With HSE06 + spin-orbit coupling, we obtain for positive charge carriers (holes) in CaCuN in #131 a Seebeck coefficient α for a doping density of 1e+18/cm³ at room temperature of 725 μV K⁻¹, a Seebeck coefficient α for a doping density of 1e+19/cm³ at room temperature of 526 μV K⁻¹, a Seebeck coefficient α for a doping density of 1e+20/cm³ at room temperature of 330 μV K⁻¹ and a Seebeck coefficient α for a doping density of 1e+21/cm³ at room temperature of 151 μV K⁻¹.
Calculations on Sr2Ni3IrGe4 in P-4m2 with r²SCAN yield a C12 of 34.7 GPa and a C66 of 33.1 GPa.
With r²SCAN, we obtain for Au-197 Mossbauer data on Ca3Pt2Au in #65 a quadrupolar splitting for Au of -0.16 mm/s, an EFG Vzz (Au) of -1.47 ×10²¹ V/m² and a ηQ(Au) of 0.40.
With r²SCAN, we obtain for AgP2O6 in Cmcm (at 600 K) a wavenumber below which modes carry 50% of the heat in a polycrystal with 100 nm grains of 138 cm^-1 and a wavenumber below which modes carry 90% of the heat in a polycrystal with 100 nm grains of 550 cm^-1.